First-principles data

When SiGeC14 (Imm2) (+0.75% biaxial strain parallel to (100)) is calculated with GFN1-xTB (tight binding), the E_strained − E_unstrained is 2.148 meV atom⁻¹ and the average in-plane normal stress (+ tensile, − compressive) is 6.383 GPa. We ran PET-OMAD-S (machine-learned potential) on Al2NP (P3m1) (-1% biaxial strain parallel to (11-20)) and found that its E_strained − E_unstrained is 1.966 meV atom⁻¹ and its average in-plane normal stress (+ tensile, − compressive) is -2.178 GPa.